{"formula": "amorphous HfO2 with 6.7 OH per nm²", "case": "reaction [I]* + HfCl4 → Cl* + [I]HfCl3 at a full inhibitor layer of iodoethane (bound by EtI → C2H5* + I*; 1.7 per nm²), 1.19 nm² cell, gas at 10 Pa", "xc": "transition-state theory on optB88-vdW//r2SCAN+rVV10", "remark": "not checked against measurements; no saddle was found; one patch of a glass that a learned potential made; the adsorbed product is only the whole precursor, with a bridging ligand; the products lie above the transition state; with estimated vibrations", "log₁₀ of the net reaction rate per surface site (s⁻¹) at 150 °C, side reactions ignored": -15.4, "log₁₀ of the net reaction rate per surface site (s⁻¹) at 250 °C, side reactions ignored": -8.8, "log₁₀ of the net reaction rate per surface site (s⁻¹) at 350 °C, side reactions ignored": -5.3}
{"formula": "ZnO", "case": "Pd at the Zn position (Pd_Zn), spin-polarized, total moment 2 μB at charge state +2 and 3 μB at charge state +1", "xc": "HSE06", "remark": "a lower electronic state was found; one vibration describes it poorly; such values missed their lab check", "effective phonon energy at charge +2, +2/+1 configuration coordinate [meV]": 42, "Huang-Rhys parameter for charge state +1, from the relaxed geometry of charge state +2": 41, "effective phonon energy at charge +1, +2/+1 configuration coordinate [meV]": 38, "emission bandwidth at 0 K for electron capture by a center of charge +2 [eV]": 0.43}